Calculated properties

- alpha-calcium pentafluoroaluminate: optB88-vdW computed widest band gap in the vicinity of the Fermi level 7.090 eV, computed HOMO-LUMO gap 7.090 eV